Computed values

ScHfP in P4/nmm, No. 129; PBEsol; calculated band gap 0.00 eV
Th2NAsO in Cm, No. 8; r2SCAN; calculated band gap 1.07 eV
Lu6TeO12 in R-3, No. 148, on the lattice of Bi6TeO12; PBEsol; calculated band gap 2.03 eV
LaScAl2O6 in P-3m1; QSGW; calculated band gap 6.62 eV
MgZn2S3 in P-3m1; HSEsol; calculated band gap 1.19 eV
Na3Ba3Sb2Bi in P-62m, No. 189, +1.2% shear strain between [11-20] and [0001]; HSE06; calculated band gap 1.26 eV
W4SO7 in R3, No. 146; HSE06; calculated band gap 0.00 eV
LiBiSi2O6 in R3, No. 146; GW (G0W0@HSE06); calculated band gap 5.43 eV